Calculated properties

Formula & Symmetry & System & Functional & Calculated band gap [eV] \\
\hline
Cd$_2$Zn$_2$TeSe$_3$ & C2 & - & HSEsol & 1.68 \\
barium indium telluride BaIn$_2$Te$_4$ & I422 & - & HSE06 hybrid DFT & 1.52 \\
Ag$_2$Hf(PO$_4$)$_2$ & P$\bar{1}$ & spin-unpolarized & r2SCANh & 3.30 \\
Y2TeSe2 & Pnma & - & DD-r2SCANH with spin-orbit coupling & 1.00 \\
calcium lead telluride CaPbTe$_2$ & P4/mmm & - & HSE06 with spin-orbit coupling & 0.35 \\
cesium vanadium oxide CsV$_3$O$_8$ & P2$_1$/m & - & DD-r2SCANH with spin-orbit coupling & 4.37 \\
Ga$_4$SiO$_8$ & C2/m & - & r2SCANh & 4.44 \\
Sc$_4$GeTe$_4$ & C2/m & - & HSE06 hybrid DFT & 0.00 \\